DFT results

crystal  space group  system  theory  remark  result  measured
In4Ga2P3As3  P3m1  at 2 GPa  HSE06  -  lowest optical phonon at the zone centre (negative if imaginary) 32.97 cm⁻¹  -
Hf₄CoMg  P4/mmm, tetragonal  -  r²SCAN  -  net magnetic moment 0.11 μB per atom  -
Ba₃SrTa₂S₉  P3̄m1, trigonal  -  HSE06  doubtful: it includes the strain energy of another functional's geometry  formation energy -1.68 eV per atom  -
CuRh2Zn  I-4m2  on the lattice of IrRh2Zn  r²SCAN  -  mean distance to the nearest neighbour 2.683 Å; mean distance from the Cu site to its 12 nearest neighbours 2.687 Å  -
PtAu₅  Cmmm, orthorhombic  -  EAM (force field)  -  volume 16.6 Å³ per atom  -
SnC₂N₄  Pn3̄m, cubic  -  PBEsol  without LO-TO splitting  highest zone-center phonon frequency 2375 cm⁻¹  -
PdSbSe  Pmn2₁, orthorhombic  -  PET-MAD-S 1.6 (machine-learned potential)  -  formation energy -0.41 eV per atom  -
Cs2K2ZnAs2  R-3m  -  PBEsol  -  hole mass (harmonic mean over directions) 1.563 m_e; shear modulus (Hill average) 7.25 GPa; Young's modulus (Hill average) 18.52 GPa; elastic constant C11 24.65 GPa; elastic constant C12 10.29 GPa  -
molybdenum monoarsenide  P6̄m2, hexagonal  -2% uniaxial deformation along [0001]  PBEsol  -  density of states within about 0.2 eV of the Fermi level 0.484 states/eV per atom; mean Fermi velocity 5.177 10⁵ m/s; Drude plasma energy (mean over directions) 4.954 eV; Drude plasma energy (in the basal plane) 4.740 eV; Drude plasma energy (along c) 5.355 eV; resistivity times mean free path, ρλ (mean over directions) 11.99 10⁻¹⁶ Ω m²  -
HfVCS  P6̄m2, hexagonal  -  r²SCAN+SOC  -  formation energy -1.15 eV per atom  -
ordered Hf₀.₅Ti₀.₅Si  Pmn2₁, orthorhombic  -  HISS  -  computed band gap 0.00 eV  -
dimagnesium silicide  Fm3̄m, cubic  +2% (110) biaxial strain  r²SCAN0  -  computed smallest direct gap 3.164 eV  unstrained Mg2Si (Fm-3m): smallest direct gap = 2.17 eV
C₃Si₅Ge₈  R3m, rhombohedral  -  PBEsol  -  volume 17.7 Å³ per atom  -
ordered Ga₀.₈₇₅Al₀.₁₂₅  Fm3̄m, cubic  -  LDA  -  computed band gap 0.00 eV  -
Mo₂GaC  R3m, rhombohedral  -  HSE06  -  volume 13.0 Å³ per atom  -
CaZnO2  P3121  -  vdW-DF-cx  doubtful  hole mass (harmonic mean over directions) 3.528 m_e  -
HfZrAg2Cu2Al2  P-4m2  on the lattice of HfZrPd2Cu2Al2  TM  -  computed band gap 0.00 eV  -
AgMg₄Zn  Cmmm, orthorhombic  -  rVV10  -  volume 19.8 Å³ per atom  -
ordered Ta₀.₅Nb₀.₅As₂  Cm, monoclinic  -1.5% uniaxial deformation along [001]  MACE-MPA-0 (machine-learned potential)  without LO-TO splitting  highest zone-center phonon frequency 262 cm⁻¹  -
YNiAuZn  R3m, rhombohedral  -  SevenNet-l3i5 (machine-learned potential)  -  volume 18.6 Å³ per atom  -
Zr3S2Se4  R3  -1% uniaxial strain along [0001]  PET-OMat-S+D3(BJ) (machine-learned potential)  -  lowest optical phonon at the zone centre (negative if imaginary) 71.21 cm⁻¹  -
MgLaAg₂  R3̄m, rhombohedral  -  HSE06  -  density of states within about 0.2 eV of the Fermi level 0.719 states/eV per atom; mean Fermi velocity 5.595 10⁵ m/s; shear modulus (Hill average) 20.62 GPa; Young's modulus (Hill average) 54.65 GPa; elastic constant C11 88.47 GPa; elastic constant C12 41.78 GPa  -
Ga3Al2P2Sb3  R3m  -0.5% biaxial strain in the (0001) plane  LDA  doubtful: the gap is so narrow that the bands may be crossed or inverted  computed band gap 0.14 eV  -
BaPdPO₆  P312, trigonal  -  rMS-RPBEl  -  formation energy -1.50 eV per atom  -